r2SCAN gives Ti3Mn2Pd [P4/mmm] an Im ε_inter at ħω = 3 eV of 25 and an Im ε_inter at ħω = 5 eV of 11.